Calculated properties

Calculations on ZnCd3SSe3 (space group P3m1, #156) with DFT-PBEsol yield a C33 of 100.3 GPa, a C44 of 14.33 GPa, a Poisson's ratio (Voigt–Reuss–Hill average) of 0.365, a longitudinal sound velocity vl (polycrystalline) of 3.781 km s⁻¹, a vt (polycrystal) of 1.744 km s⁻¹ and a Debye temperature (elastic) of 197.7 K.

With PET-OMat-S (machine-learned potential), we obtain for Al2W3Mo2Ta (space group C2, #5) (-1% biaxial strain in the (001) plane) an average volume per atom of 15.6 Å3/atom.

With DFT (r2SCAN), we obtain for CuCoCa2O4 (space group Immm, #71) (Immm order with 50% unlike pairs) a calculated band gap Eg of 0.00 eV.

With DFT (r2SCAN), we obtain for Ti2Pb3O5F4 (space group I4/mmm, #139) an a-axis length of 3.908 angstrom, a c of 23.57 angstrom, a volumetric mass density of 8.058 g cm⁻³, a mean distance to the closest neighbouring atom of 2.166 angstrom, a min. O–1NN distance of 1.932 angstrom and a first-shell O bond distance (max.) of 1.955 angstrom.

Calculations on PbTlBr3 (space group Pnma, #62) with GW (G0W0@r2SCAN) yield a calculated minimum direct band gap of 3.898 eV.

With PBEsol+DMFT, we obtain for Pb2NiO3F (space group P4/nmm) a largest long-lived d-shell local moment in the paramagnetic state of 0.800 μB, a maximum instantaneous local moment of a d shell of 1.441 μB and a quasiparticle mass enhancement factor m*/mb of 2.650.

Calculations on NiGeO3 (space group Cmcm, #63) with CHGNet 0.3.0 (machine-learned potential) yield a shear modulus (VRH average) of 56.76 GPa, a Young's modulus (Voigt–Reuss–Hill average) of 152.6 GPa, a Poisson's ratio (Voigt–Reuss–Hill average) of 0.344, a longitudinal sound velocity vl (polycrystalline) of 6.190 km s⁻¹, a vt (polycrystal) of 3.019 km s⁻¹ and a Debye temperature (elastic) of 475.7 K.

With DFT-PBEsol, we obtain for Na4Si3Ge (space group Pmm2) an average volume per atom of 23.6 Å3/atom.

With DFT (r2SCAN), we obtain for MgHg2Hf3Ti3Ag3 (space group Cmm2) (-0.5% uniaxial strain along [010]) a first-shell Mg bond distance (max.) of 3.128 angstrom and a strain averaged over the two transverse directions of 0.197 %.

Calculations on CeLi3Sb2 (space group P-3m1, #164) (+3.6% shear strain between [11-20] and [1-100]) with DFT-PBEsol yield a 589 nm reflectivity of 44.28 %, a refractive index n (λ = 589 nm) of 3.550, an optical extinction coefficient at a wavelength of 589 nm of 2.187, a refractive index n (λ = 193 nm) of 0.908 and an optical extinction coefficient at a wavelength of 193 nm of 2.253.

With DFT (r2SCAN), we obtain for Cd4MgSe5 (space group I-4, #82) a minimum optical phonon frequency ω_min at the Γ point (imaginary modes negative) of 48.71 1/cm.

Calculations on TiZr3SSe7 (space group P3m1) with r2SCAN+D3(BJ) yield an average volume per atom of 24.3 Å3/atom.

With hybrid DFT (HSE06), we obtain for Pd4TiGe3 (space group I4/mmm, #139) a bulk elastic modulus of 149 GPa.

Calculations on Mo3CrAl2C2 (space group P3m1) (+6.75% shear strain between [1-100] and [11-20]) with DFT (r2SCAN) yield an average DOS within approximately ±0.2 eV of the Fermi level of 0.621 states/eV per atom, a strain energy per atom of 23.58 meV per atom and a shearing stress of 8.476 GPa.

Calculations on Zr2MoSiC4 (space group P3m1) with PBEsol+DMFT yield a calculated band gap Eg of 0.00 eV.

With DFT-PBEsol, we obtain for AlIn2BN4 (space group Amm2, #38) an average volume per atom of 11.4 Å3/atom.

With SevenNet-l3i5 (machine-learned potential), we obtain for Ga2Al2S5Se (space group C2, #5) (+1.5% biaxial strain in the (001) plane) a strain energy per atom of 4.573 meV per atom and a direction-averaged in-plane stress σip (positive for tension) of 2.548 GPa.

With vdW-DF2, we obtain for CsSbTe2 (space group R3m) a bulk elastic modulus of 23 GPa.

Calculations on PuGa2 (space group P6/mmm) (+2.25% biaxial strain in the (11-20) plane, other dimensions held) with DFT (LDA) yield a total magnetic moment per atom of 1.81 μ_B/atom.

With DFT (r2SCAN), we obtain for Hg2SrBaSb2 (space group P-3m1, #164) (at 2 GPa) a ΔV/V0 of -5.209 %.

With rVV10, we obtain for C3H6CrN2O6 (space group P21/m, #11) (-0.75% biaxial strain in the (001) plane) (remark: doubtful) a hole effective mass (harmonic mean over directions) of 4.854 m0.

Calculations on W3CrV8 (space group C2/m, #12) with PBEsol+DMFT yield a largest long-lived d-shell local moment in the paramagnetic state of 0.240 μB, a maximum instantaneous local moment of a d shell of 1.946 μB and a quasiparticle mass enhancement factor m*/mb of 1.252.

Calculations on W2Cr5 (space group I4/mmm, #139) (on the lattice of Nb5W2) with DFT (r2SCAN) yield a calculated band gap Eg of 0.00 eV.

With vdW-DF-cx, we obtain for Re7V (space group P4/mmm, #123) an average DOS within approximately ±0.2 eV of the Fermi level of 0.921 states/eV per atom.

Calculations on Bi3Al2Ga (space group P3m1, #156) with DFT (r2SCAN) yield a shear modulus (VRH average) of 24.27 GPa, a Young's modulus (Voigt–Reuss–Hill average) of 61.51 GPa, a C11 of 79.18 GPa, a C12 of 30.52 GPa, a C13 of 20.26 GPa and a C33 of 95.58 GPa.

Calculations on Hf5Te4 (space group I4/m, #87) (-0.5% biaxial strain in the (001) plane) with DFT (r2SCAN) yield an a-axis length of 10.65 angstrom, a c of 3.807 angstrom, a volumetric mass density of 10.79 g cm⁻³, a mean distance to the closest neighbouring atom of 2.921 angstrom, a min. Te–1NN distance of 2.901 angstrom and a first-shell Te bond distance (max.) of 3.078 angstrom.

With DFT (r2SCAN), we obtain for NiO2 (space group Fm-3m, #225) a calculated band gap Eg of 0.00 eV.

Calculations on Pt4VSe8Te2 (space group P3m1, #156) with optB88-vdW (remark: doubtful: it includes the strain energy of another functional's geometry) yield a formation enthalpy of -0.32 eV atom⁻¹.

Calculations on Rh3Zr2Y2 (space group R-3m, #166) (+1% biaxial strain in the (0001) plane) with r2SCAN+rVV10 yield an average DOS within approximately ±0.2 eV of the Fermi level of 0.522 states/eV per atom.

With SevenNet-0 (machine-learned potential), we obtain for Ir6NbTa (space group P-6m2, #187) (+1.5% biaxial strain in the (0001) plane) an average volume per atom of 15.3 Å3/atom.

Calculations on CuCoAgW (space group F-43m, #216) with DFT-PBEsol yield a formation enthalpy of 0.59 eV atom⁻¹.

Calculations on Zr2Ti2Fe2As3 (space group P1) with hybrid DFT (HSE06) yield a calculated band gap Eg of 0.00 eV.